DFT results

Cu3HgMnSbO6 (P1) by r²SCAN+U => net magnetic moment μ 0.0 μB/atom
GaIn₂FeCoO₇ (P6₃mc, no. 186) by r²SCAN+U => net magnetic moment μ 0.0 μB/atom
SnGa₄O₈ (P2/m, no. 10) by r²SCAN+rVV10 => net magnetic moment μ 0.0 μB/atom
iron ditelluride (FeTe₂) (Pa3̄, no. 205) by DFT-r2SCAN (remark: the magnetic order is undecided) => net magnetic moment μ 0.0 μB/atom
WZnN₂ (P3m1, no. 156) by DFT-r2SCAN => net magnetic moment μ 0.0 μB/atom
dirhodium trioxide (Rh₂O₃) (Immm, no. 71) by DFT-r2SCAN => net magnetic moment μ 0.0 μB/atom
CoCa₂O₄ (Fddd, no. 70) by PBE0 => net magnetic moment μ 0.0 μB/atom
Sn₃UPm (P4/mmm, no. 123) by DFT-r2SCAN (remark: 4f moments left out; the magnetic order is undecided) => net magnetic moment μ 0.0 μB/atom
Ni₂Mg₄SiO₈ (I4/mmm, no. 139) by r²SCAN+U => net magnetic moment μ 0.0 μB/atom
Nb₂S (P4/nmm, no. 129) by DFT-r2SCAN => net magnetic moment μ 0.0 μB/atom
NbZrAg₃S₅ (P4mm, no. 99) by r²SCAN+rVV10 => net magnetic moment μ 0.0 μB/atom
Sn₂In₂S₅ (P2₁/m, no. 11) by r²SCAN+rVV10 => net magnetic moment μ 0.0 μB/atom
MoPtAg₂Te₆ (P3̄, no. 147) by r²SCAN+rVV10 => net magnetic moment μ 0.0 μB/atom
Y₂GeTe₄ (R3̄m, no. 166) by r²SCAN+rVV10 => net magnetic moment μ 0.0 μB/atom
Ti₃InN₃ (Pmmm, no. 47) by DFT-r2SCAN => net magnetic moment μ 0.0 μB/atom
Mo₃V₁₂C₁₄ (P6₃/mcm, no. 193) by DFT-r2SCAN => net magnetic moment μ 0.0 μB/atom
Cu₂SrBaS₃ (P2₁, no. 4) by DFT-HSE06 => net magnetic moment μ 0.0 μB/atom
SrCaAu2As2 (P-3m1) by r²SCAN+rVV10 => net magnetic moment μ 0.0 μB/atom
TiLaAs₂ (P2/m, no. 10) by r²SCAN+rVV10 (remark: the magnetic order is undecided) => net magnetic moment μ 0.1 μB/atom
Ni2TeS2 (P3) by r²SCAN+rVV10 => net magnetic moment μ 0.1 μB/atom
Ti₂CuLa₂O₈ (Pc, no. 7) by DFT-HSE06 => net magnetic moment μ 0.0 μB/atom
SiSe3 (P21/c) by r²SCAN+rVV10 => net magnetic moment μ 0.0 μB/atom
GeRu₂O₇ (P1̄, no. 2) by r²SCAN+rVV10 (remark: the magnetic order is undecided) => net magnetic moment μ 0.2 μB/atom
InZnTe (Cm, no. 8) by r²SCAN+rVV10 => net magnetic moment μ 0.0 μB/atom
Ag₂CuHf (P4, no. 75) by DFT-r2SCAN => net magnetic moment μ 0.0 μB/atom
GaSb₃O₆ (R3c, no. 161) by r²SCAN+rVV10 => net magnetic moment μ 0.0 μB/atom
K₂HgTe₂O₆ (P1̄, no. 2) by DFT-r2SCAN => net magnetic moment μ 0.0 μB/atom
BiIr2O7 (P4122) by r²SCAN+rVV10 (remark: the magnetic order is undecided) => net magnetic moment μ 0.1 μB/atom
Cu5O4F (C2/c) by DFT-r2SCAN => net magnetic moment μ 0.0 μB/atom
Ni₃Fe₂LiSb₃ (Imm2, no. 44) by DFT-r2SCAN => net magnetic moment μ 0.9 μB/atom
CaCuMgVSe4 (P21/m) by DFT-r2SCAN (remark: the magnetic order is undecided) => net magnetic moment μ 0.2 μB/atom
NiCoVMg₃ (F4̄3m, no. 216) by DFT-r2SCAN => net magnetic moment μ 0.0 μB/atom